DFT results

When NaCuO2 (Pnma, no. 62) (temperature: 300) is calculated with DFT-PBEsol, the share of the heat-carrying phonons' scattering that is by four-phonon collisions at 300 K by the Boltzmann equation in PBEsol is 14 % and the free path beyond which half of the heat is carried at 300 K by the Boltzmann equation in PBEsol is 12.3 nm.

We ran DFT-PBEsol on CeTh2O6 (I4/mmm, no. 139) (temperature: 300) and found that its share of the heat-carrying phonons' scattering that is by four-phonon collisions at 300 K by the Boltzmann equation in PBEsol is 4 % and its free path beyond which half of the heat is carried at 300 K by the Boltzmann equation in PBEsol is 21.7 nm.

We ran DFT-PBEsol on RaThN2 (P63/mmc, no. 194) (temperature: 300) and found that its share of the heat-carrying phonons' scattering that is by four-phonon collisions at 300 K by the Boltzmann equation in PBEsol is 9 % and its free path beyond which half of the heat is carried at 300 K by the Boltzmann equation in PBEsol is 9.7 nm.